compound & system & method & Bader charge of Cu (ground state) [e] & Bader charge of Cu (with the core hole, counting its charge) [e] \\
\hline
uncovered (110) face of copper & surface Cu atom (bonded to 7 Cu; level with the surface's top heavy atom; one of 12 alike) & r²SCAN on r²SCAN+rVV10 geometries & -0.01 & 0.42 \\